Computed values

Task: estimate the r2SCAN meta-GGA result for Gd substituting for La in non-crystalline La2O3 (average over sites, Fermi level at the valence band maximum, relative to hcp Gd and double-hcp La metals) (remark: the same calculation in HSE06 failed its lab check; a learned potential made the glass).
Answer: formation energy of the +1 charge state -0.16 eV, formation energy of the 0 charge state -0.07 eV and formation energy of the -1 charge state 3.21 eV

Task: estimate the r²SCAN+rVV10 result for amorphous Zr50Nb30La20 oxide (remark: a learned potential made the glass; this method failed its lab check; its conductivities tend to be low).
Answer: Allen–Feldman thermal conductivity κAF at T = 600 K 1.04 W/mK